We ran rVV10 on C6H13ClN2 (Cmc21) and found that its computed band gap is 4.55 eV.
When Zr3CrAl2C2 (P3m1) (at the lattice parameters of Ta3CrAl2C2) is calculated with PBEsol+DMFT, the computed band gap is 0.00 eV.
When Y6CoBiSb (P-6) (+1% biaxial strain in the (10-10) plane) is calculated with OFR2, the computed band gap is 0.00 eV.
We ran GW (G0W0@PBEsol) on B2PAs (R3m) (+2.4% (10-10) biaxial strain) and found that its computed band gap is 1.41 eV.
We ran LDA on InNiF6 (R-3) (FM state) and found that its computed band gap is 0.00 eV.
We ran HSE06 on W2Co2NiRh (C2) (+1.6% biaxial strain in the (001) plane, other dimensions held) and found that its computed band gap is 0.00 eV.
When Y2RuPt3Si4 (P-4m2) is calculated with PBEsol+DMFT, the computed band gap is 0.00 eV.
We ran HSE06+D3 on C6H8N10O10 (P-1) (+0.5% (001) biaxial strain) and found that its computed band gap is 3.57 eV.
We ran HSE06 on C6Cl4O6Ru2 (C2/m) (P = 2 GPa) and found that its computed band gap is 3.96 eV.
We ran HSE06 on Ca3In3Sn2VO14 (P321) and found that its computed band gap is 3.04 eV.
We ran DD-r2SCANH on LaAlHfO5 (C2/c) and found that its computed band gap is 6.09 eV.
We ran r2SCANh on K4Zn4As2BiSb (I4mm) (remark: doubtful: the run may have ended in a false, metastable or unconverged electronic or spin state) and found that its computed band gap is 0.00 eV.